Ge, F-vacancy pair (F(i)–V(Ge)), at the measured lattice, charge -2, spin 1/2, about C1 symmetry, nucleus: Ge with 3 Ge at 2.47 to 2.54 Å and 1 F at 2.75 Å, 3.24 Å from the atom with the most spin
functional: hybrid DFT (HSE06)
remark: probably depends on the cell's size; sensitive to the k-mesh; the isotropic part lacks core polarization
principal ⁷³Ge hyperfine value (smallest in size): -180 MHz
principal ⁷³Ge hyperfine value (middle in size): -183 MHz
principal ⁷³Ge hyperfine value (largest in size): -197 MHz

α-quartz SiO2 in P3221, Ge on Si's site next to a vacancy of O, charge +1, spin 1/2, about C1 symmetry, nucleus: Ge with 3 O at 1.75 Å, part of the defect and with the most spin
functional: hybrid DFT (HSE06)
remark: this charge is never the stable one; the isotropic part lacks core polarization
principal ⁷³Ge hyperfine value (smallest in size): -629 MHz
principal ⁷³Ge hyperfine value (middle in size): -630 MHz
principal ⁷³Ge hyperfine value (largest in size): -698 MHz